DFT results

* In2AuAg (Fm-3m), on the lattice of Mg2AuAg: DFT-r2SCAN mean nearest-neighbour (NN) spacing 2.840 Å, In-site bond length averaged over the 8 nearest neighbours 2.840 Å
* Rh2ZnGe (Fm-3m, #225): DFT-PBEsol D(E) averaged from about 0.2 eV below to about 0.2 eV above EF 0.481 states/eV per atom, ⟨vF⟩ 4.114 10⁵ m/s, ħω_p (directional average) 5.163 eV, directionally averaged resistivity–mean free path product 13.39 10⁻¹⁶ Ω m²
* Bi2Si2O7 (C2/m, #12), at 3 GPa: DFT-r2SCAN lowest ω_opt(Γ) (< 0 if imaginary) 59.61 cm⁻¹, average high-frequency dielectric constant 3.994, isotropically averaged refractive index n(λ → ∞) 1.998
* TlTeH (P-1, #2): DFT-HSE06 theoretical direct gap Eg,dir 0.750 eV
* CdHg4S5 (Imm2, #44): DFT-r2SCAN lowest ω_opt(Γ) (< 0 if imaginary) 19.76 cm⁻¹
* CaZr2TeO8 (Cmmm, #65): MS-B86bl E_form -2.5 eV atom⁻¹
* Ca2ZnAl6 (C2/m, #12): DFT-PBEsol D(E) averaged from about 0.2 eV below to about 0.2 eV above EF 0.376 states/eV per atom, Hill shear modulus 35.55 GPa, Young's modulus (Voigt–Reuss–Hill average) 89.26 GPa, Poisson's ratio (Hill) 0.255, polycrystalline longitudinal sound velocity 6.126 km s⁻¹, aggregate shear-wave velocity VS 3.512 km s⁻¹
* Hf2ZrS3Se3 (P3m1): MACE-MPA-0+D3(BJ) (machine-learned potential) Hill shear modulus 23.96 GPa, Young's modulus (Voigt–Reuss–Hill average) 57.92 GPa, c11 128.3 GPa, c12 21.55 GPa, c13 5.83 GPa, c33 35.23 GPa